In-Ga-Zn oxide (amorphous, 1:4:1 metal atomic ratio), O atom (neighbours Ga at 1.86 Å (which has 4 O), Ga at 1.88 Å (4 O), Zn at 1.99 Å (3 O); 2.93 Å from the defect) at an O vacancy holding one H (charge +1; as H on metal; the missing O was bonded to 1 In and 2 Ga; nearest metals Zn at 2.0 Å, In at 2.3 Å, Ga at 2.7 Å, Ga at 3.1 Å and Ga at 3.4 Å) by DFT-r2SCAN (remark: such values missed their lab check; a learned potential made the glass; includes a lasting rearrangement of the glass) -> C_Q(¹⁷O) 4.52 MHz, electric-field-gradient (EFG) asymmetry η 0.31
CH3N(CH3)CH2CH2NCH2(ads) on NiSi(111) with Ni/Si termination by optB88-vdW//rev-vdW-DF2 (remark: the same calculation in rev-vdW-DF2 missed its lab check) -> adsorbate binding energy (negative = attractive) -2.78 eV, formation energy taking CH4(g), NH3(g) and H2(g) as reference states 3.33 eV
Ru growth on Ru(0001) by thermal ALD, half-cycle A: RuF5, half-cycle B: N2H4, doses: 10 Pa for 2 s then 100 Pa for 10 s, with 5 s purges by a mean-field microkinetic model on optB88-vdW//rev-vdW-DF2 (worse than guessing on published processes) (remark: this model missed its lab check; self-limited growth) -> net number of Ru atoms deposited per unit area per cycle at 400 °C 0.74 atoms/nm²
the aqueous cleavage of the Si-Br bond of SiH2(SiH3)-Br (a cluster model of silicon after a halogen's etch) by F⁻, 3 further explicit waters, etchant at 1 mol/L, associative path by ωB97M-V/SMD//B3LYP-D4 (remark: this method missed its lab check; the change with temperature is unreliable; rough, as its top isn't a saddle) -> ΔG‡ at 80 °C (maximum rise in G from the reactants or any prior minimum) 40.1 kJ mol⁻¹, lg(k/s⁻¹) per bond from Eyring theory at 80 °C and c(etchant) = 1 mol/L 6.9
p(2×2) buckled-dimer reconstruction of clean Si(100), band of the rock of CH2 bonded to C and N (mixed with the rock of CH3 bonded to C; 4 modes per cell) at the reacting site after the step Hf(NEtMe)4 → Hf(NEtMe)3* + NEtMe*, 1.2 nm² surface cell by r²SCAN+rVV10 (remark: the product may have lower forms) -> harmonic freq. (intensity-weighted avg.) 795 cm-1, harmonic freq. (deuterated, H → D) 590 cm-1
perovskite superlattice with SrTiO3 and BaTiO3 layered parallel to the (001) plane, 1 and 1 cation planes in turn, stress-free, space group Cm, pseudocubic axes a ≤ b by DFT-PBEsol (remark: the same calculation in r2SCAN+rVV10 missed its lab check; the cell is polar, so this may be a frozen ferroelectric's response; omits the quantum motion that keeps real SrTiO3 non-polar) -> a-axis soft-mode frequency 95 cm-1, soft-mode wavenumber along b 95 cm-1, ω_soft (E ∥ c) 125 cm-1, fractional soft-mode contribution to ε_ion along a 0.15, b-axis soft-mode contribution normalized to the b-axis ionic dielectric constant 0.15, relative weight of the soft mode in the phonon part of the permittivity (E ∥ c) 0.73
Sn replacing Ga, plus added H, near the interface of an amorphous HfO2 layer on amorphous InGaZnO4, in the amorphous InGaZnO4, 2.9 Å away from interface 1 by DFT-HSE06 (remark: one site in one model; shallow levels aren't counted) -> q for E_VBM ≤ EF ≤ E_CBM in a-InGaZnO4 2 e
gaseous MnH(CO)3, name: tricarbonylhydridomanganese by ωB97M-V//ωB97X-D3(BJ) (remark: not checked against measurements; spin-contaminated) -> E(neutral) − E(anion) at the anion's equilibrium geometry 1.91 eV
gaseous SbO(OH)2, name: dihydroxooxoantimony by ωB97M-V//ωB97X-D3(BJ) -> O 2p weight in the excess-electron MO of the relaxed anion 81 %, Sb 5p weight in the excess-electron MO of the relaxed anion 7 %, Sb 5s weight in the excess-electron MO of the relaxed anion 7 %, r_rms of the extra electron's orbital in the relaxed anion 1.6 Å
low quartz (silicon dioxide), O-site C, charge +1, spin 1/2, about C1 symmetry, nucleus: C with 1 O at 1.38 Å and 2 Si at 1.84 to 1.85 Å, part of the defect and with the most spin by r²SCAN on HSE06 geometries (remark: this charge is never the stable one) -> spin density integrated over the atom's Voronoi cell 0.722 electrons
In-Ga-Zn oxide (amorphous, 1:3:2 metal atomic ratio), O atom (bonded to 2 In and 2 Ga at 1.91 to 2.55 Å), sample 3, generated by quenching, no defect introduced by LAK on r²SCAN geometries (remark: such values missed their lab check; a learned potential made the glass) -> C_Q(¹⁷O) 3.68 MHz
gas-phase dissociation SiMe3(OPh) → SiMe2(OPh) + CH3 by B2GP-PLYP-D3(BJ)//ωB97X-D3(BJ) (remark: not checked against measurements) -> dissociation energy at 0 K 3.91 eV
cubic tantalum monocarbide (space group Fm-3m), Co diffusion by exchange with a vacancy, C-site substitutional–vacancy pair, vacancy also on the C site by PBEsol on r²SCAN geometries (remark: not checked against measurements; activation energies built on it missed their lab check) -> barrier to long-range 3D migration 2.60 eV, E_saddle,max (solute hops) − E_min (solute–vacancy pair) 1.81 eV
single Zn atom on freestanding GaS monolayer with one S vacancy in the top S layer, at the top of the penetration barrier by r²SCAN+rVV10 -> ΔE_def(sheet) 2.15 eV
orthorhombic scandium monosilicide (space group Cmcm), Si self-interstitial, most stable open-site configuration found, dumbbells excluded by DFT-r2SCAN -> relaxation volume V_rel calculated with a supercell of 96 lattice sites 16.4 Å3, Q_Bader(Si_i) -1.07 e
clean AlN(10-10), surface N atom (bonded to 3 Al, and to Si of the adsorbate; 0.2 Å above the adsorbate-free surface's top heavy atom) beside the adsorbed product of the step SiMe3(NMe2) → SiMe3* + NMe2*, adsorbed at an areal density of 1.08/nm² by PBEsol ΔSCF on r²SCAN+rVV10 geometries (remark: its lab check passed, but had no case like this; the product may have lower forms) -> N 1s XPS binding energy referred to the vacuum level of the surface before adsorption and calibrated to a single measured peak 402.07 eV, N 1s CLS relative to the substrate component 0.72 eV